Computed values

1. surface reaction Al(CH3)_ad → Al_ad + CH3_ad on W(110): r2SCAN+rVV10//rev-vdW-DF2 (remark: this method puts whole depositions too far uphill) reaction energy with each species adsorbed separately -0.17 eV